formula; space group; system; theory; workfunction [eV]
CaFe2Si2(105) slab; I4/mmm, no. 139; -; r²SCAN; 3.35
ScCoPdIn(113) slab; P4/nmm, no. 129; -; r2SCAN+rVV10; 4.06
TaFe3; Cmcm; (221) surface; r²SCAN; 4.75
VNiSi(210) slab; Pnma, no. 62; -; r²SCAN; 4.82
MnFe2P3; Pnma; (010) surface; r²SCAN; 4.88
Ca2MnAl3(21-30) slab; P63/mmc, no. 194; -; r²SCAN; 3.40
Sc2Mn3Co(112) slab; Cmcm, no. 63; -; r²SCAN; 3.41
MgMn2B4(001) slab; Immm, no. 71; -; r²SCAN; 3.40